| crystal | space group | method | result |
|---|---|---|---|
| trigonal RbLiCeBr₆ | P-31c | r²SCAN+rVV10 | Bader partial charge averaged over Rb sites 0.86 e; Bader partial charge averaged over Li sites 0.91 e; Bader partial charge averaged over Ce sites 2.06 e; Bader partial charge averaged over Br sites -0.64 e |
| orthorhombic K₄SnO₃ | Pbca | r2SCAN meta-GGA | Bader partial charge averaged over K sites 0.80 e; Bader partial charge averaged over Sn sites 1.06 e; Bader partial charge averaged over O sites -1.42 e |
| orthorhombic YCuSnSeS₂ | Cmcm | r2SCAN meta-GGA | Bader partial charge averaged over Y sites 1.97 e; Bader partial charge averaged over Cu sites 0.34 e; Bader partial charge averaged over Sn sites 1.11 e; Bader partial charge averaged over Se sites -1.08 e; Bader partial charge averaged over S sites -1.18 e |
| monoclinic Mo₂Cr₄Zn₃C₃ | C2/c | r2SCAN meta-GGA | Bader partial charge averaged over Mo sites 0.92 e; Bader partial charge averaged over Cr sites 0.91 e; Bader partial charge averaged over Zn sites -0.30 e; Bader partial charge averaged over C sites -1.53 e |